Calculated properties

SevenNet-0 (machine-learned potential) run on hexagonal Nb4C3Si (space group #194) finished: volume = 12.8 Å3/atom